{"compound": "Cs(C2HO4)(C2H2O4)·2H2O(10-1) slab", "space_group": "P-1", "system": "outermost layer O, subsurface 2 H", "method": "r2SCAN+rVV10", "surface energy per unit area [J/m²]": 0.34}
{"compound": "Sr5AgGa2(001) slab", "space_group": "I4/mcm", "system": "outermost layer half a layer of Ag, subsurface 2 Sr", "method": "DFT-r2SCAN", "surface energy per unit area [J/m²]": 0.42}
{"compound": "Sc2V3Si4(001) slab", "space_group": "P41212", "system": "outermost layer half a layer of V, subsurface Sc", "method": "DFT-r2SCAN", "surface energy per unit area [J/m²]": 2.29}
{"compound": "Ni3(BO3)2", "space_group": "Pnnm", "system": "(001) surface, ending in Ni over 2 O", "method": "r2SCAN+U", "surface energy per unit area [J/m²]": 1.28}
{"compound": "Lu2BiO2(001) slab", "space_group": "I4/mmm", "system": "outermost layer half a layer of Bi, subsurface Lu", "method": "DFT-r2SCAN", "surface energy per unit area [J/m²]": 0.98}
{"compound": "cubic Gd2O3(111) slab", "system": "outermost layer 3 O, subsurface 3 O and 3 O", "method": "DFT-r2SCAN", "surface energy per unit area [J/m²]": 0.98}
{"compound": "TlI", "space_group": "Cmcm", "system": "(001) surface, ending in half a plane of TlI over TlI", "method": "r2SCAN+rVV10", "surface energy per unit area [J/m²]": 0.29}
{"compound": "Y2Si2O7", "space_group": "P21/m", "system": "(12-1) surface, ending in 2 O over 2 O and O", "method": "DFT-r2SCAN", "surface energy per unit area [J/m²]": 1.08}
{"compound": "Ba(AsF6)(BF4)", "space_group": "Pnma", "system": "(100)-oriented surface, outermost layer 3 F, subsurface F, As and 3 F", "method": "DFT-r2SCAN", "surface energy per unit area [J/m²]": 0.27}
{"compound": "monoclinic Ca2Nb2O7(001) slab", "system": "outermost layer CaO, subsurface O", "method": "DFT-r2SCAN", "surface energy per unit area [J/m²]": 0.51}
{"compound": "Heusler Ru2TiSi(100) slab", "system": "outermost layer half a layer of Ru, subsurface TiSi", "method": "DFT-r2SCAN", "surface energy per unit area [J/m²]": 3.09}
{"compound": "Li2Ag4P6O18·2H2O(101) slab", "space_group": "P-1", "system": "outermost layer H, subsurface half a layer of O, Li, AgH, O and O", "method": "DFT-r2SCAN", "surface energy per unit area [J/m²]": 0.34}
{"compound": "BaSe2", "space_group": "C2/c", "system": "(111) surface, ending in Se over Ba, Se and Se", "method": "r2SCAN+rVV10", "surface energy per unit area [J/m²]": 0.44}
{"compound": "Sm3Ru(001) slab", "space_group": "Pnma", "system": "outermost layer Ru, subsurface Sm", "method": "DFT-r2SCAN", "surface energy per unit area [J/m²]": 1.11}
{"compound": "HfZr5C6(10-1) slab", "space_group": "C2/m", "system": "outermost layer HfZr5C6, subsurface HfZr5C6", "method": "DFT-r2SCAN", "surface energy per unit area [J/m²]": 1.74}
{"compound": "LaAgOS(101) slab", "space_group": "P4/nmm", "system": "outermost layer S, subsurface AgO", "method": "DFT-r2SCAN", "surface energy per unit area [J/m²]": 0.87}
{"compound": "Au2ZrAl(110) slab", "space_group": "Fm-3m", "system": "outermost layer Au2ZrAl, subsurface Au2ZrAl", "method": "DFT-r2SCAN", "surface energy per unit area [J/m²]": 1.37}
{"compound": "LiHSO4(010) slab", "space_group": "P21/c", "system": "outermost layer Li (out of LiO), subsurface O (out of LiO) and O", "method": "r2SCAN+rVV10", "surface energy per unit area [J/m²]": 0.39}
{"compound": "Nd3UO6Cl3(10-10) slab", "space_group": "P63/m", "system": "outermost layer Cl, subsurface Nd", "method": "DFT-r2SCAN", "surface energy per unit area [J/m²]": 0.49}
{"compound": "Zn2Mo3O8(10-10) slab", "space_group": "P63mc", "system": "outermost layer 2 O, subsurface Zn2O2", "method": "r2SCAN+U", "surface energy per unit area [J/m²]": 1.65}
{"compound": "Sc6InS3", "space_group": "P21/m", "system": "(10-2) surface, ending in ScIn over Sc4S", "method": "DFT-r2SCAN", "surface energy per unit area [J/m²]": 0.98}
{"compound": "Cd4OS3(110) slab", "space_group": "Pmn21", "system": "outermost layer CdO, subsurface Cd", "method": "DFT-r2SCAN", "surface energy per unit area [J/m²]": 0.52}
{"compound": "IrSbS(100) slab", "space_group": "Pca21", "system": "outermost layer SbS, subsurface Ir", "method": "DFT-r2SCAN", "surface energy per unit area [J/m²]": 1.28}
{"compound": "CaY2Se2S2(10-1) slab", "space_group": "P2/m", "system": "outermost layer half a layer of YS2, subsurface Se", "method": "r2SCAN+rVV10", "surface energy per unit area [J/m²]": 0.66}
{"compound": "BaRuRhGe2(001) slab", "space_group": "I-4m2", "system": "outermost layer half a layer of Ba, subsurface Ge", "method": "DFT-r2SCAN", "surface energy per unit area [J/m²]": 0.79}
{"compound": "Sc5IrIn4(105) slab", "space_group": "P4/mmm", "system": "outermost layer Sc, subsurface Sc3IrIn4", "method": "DFT-r2SCAN", "surface energy per unit area [J/m²]": 1.15}
{"compound": "double perovskite Ba2MnMoO6(111) slab", "system": "outermost layer half a layer of Mn, subsurface BaO3", "method": "r2SCAN+U", "surface energy per unit area [J/m²]": 1.02}
{"compound": "ZrCoSi", "space_group": "Pnma", "system": "(001) surface, ending in Zr over Si", "method": "DFT-r2SCAN", "surface energy per unit area [J/m²]": 2.63}
{"compound": "CaCr2P2(001) slab", "space_group": "I4/mmm", "system": "outermost layer half a layer of Ca, subsurface P", "method": "DFT-r2SCAN", "surface energy per unit area [J/m²]": 0.85}
{"compound": "La3CS2(001) slab", "space_group": "Fddd", "system": "outermost layer half a layer of La2S2, subsurface S, C, 2 La, 2 La, C, S and La2S2", "method": "DFT-r2SCAN", "surface energy per unit area [J/m²]": 1.10}
{"compound": "BiAsTe3(10-1) slab", "space_group": "P21/m", "system": "outermost layer 2 Te, subsurface As", "method": "r2SCAN+rVV10", "surface energy per unit area [J/m²]": 0.21}
{"compound": "Ag3Sb(001) slab", "space_group": "Pmmn", "system": "outermost layer AgSb, subsurface 2 Ag", "method": "DFT-r2SCAN", "surface energy per unit area [J/m²]": 0.46}